First-principles data

HfSe3 in #11
functional: r2SCAN+D3(BJ)
shortest distance from Hf to its first shell of neighbours: 2.706 Å
longest distance from Hf to its first shell of neighbours: 2.872 Å

HfNi6Sc3Zr2 in #12
functional: DFT (r2SCAN)
shortest distance from Hf to its first shell of neighbours: 2.671 Å
longest distance from Hf to its first shell of neighbours: 2.752 Å